{"formula": "ordered Mg0.5Zn0.5O", "sg": "P4/mmm, #123", "xc": "SevenNet-l3i5 (machine-learned potential)", "energy relative to the R-3m ordering [meV per atom]": 0.486}
{"formula": "ZrAl5C6", "sg": "C2/m", "xc": "r²SCAN", "formation energy from the elements [eV/atom]": 0.23}
{"formula": "InNaO", "sg": "P4/mmm", "xc": "PBEsol", "average volume per atom [Å^3/atom]": 16.6}
{"formula": "AlAs2Ga3P2", "sg": "Amm2, #38", "case": "under uniaxial strain of +1.2% in the [010] direction", "xc": "r²SCAN", "remark": "doubtful: it includes the strain energy of another functional's geometry", "strain-induced change in total energy [meV per atom]": 2.802}
{"formula": "Ta3CrC2", "sg": "P63/mmc", "xc": "AM05", "formation energy from the elements [eV/atom]": -0.31}
{"formula": "GaInNSb", "sg": "P3m1, #156", "case": "biaxial ε∥ = -0.5%, (0001) plane", "xc": "PBEsol", "out-of-plane strain normal to (0001) [%]": 0.383}
{"formula": "Li3NO4", "sg": "Pnma, #62", "xc": "PBE", "remark": "doubtful", "orientationally averaged effective hole mass (harmonic average) [mₑ]": 4.308}
{"formula": "KLiO6Ta2", "sg": "R32, #155", "xc": "rSCAN", "calculated band gap [eV]": 2.67}